First-principles data

Compound  Space group  System  Method  Density of states within about 0.4 eV of the Fermi level [states/eV per atom]
ScHf3Te8  No. 12  -  HSE06+D3(BJ)  0.226
β-Ti3Au  Pm-3n  Co substituting for Au, 12.5% Co  HSEsol  0.707